- laurite (ruthenium disulfide), started as P1: LDA (VWN) (remark: doubtful: it includes the strain energy of another functional's geometry) energy relative to the pyrite phase 0.040 meV/atom
- Ge2Si (space group I4/mmm): GFN1-xTB (tight binding) (remark: doubtful: it relaxed to a cell whose proportions differ from the given one's by over 8%) mean atomic volume 21.1 Å³/atom
- Ga2NP (space group P3m1, no. 156), +3% biaxial strain in the (0001) plane, other dimensions held: WC density of states at the Fermi level 0.092 states/eV per atom
- chalcopyrite silver aluminum telluride: PBE calculated minimum vertical band gap 1.038 eV; vs experiment: band gap 2.27 eV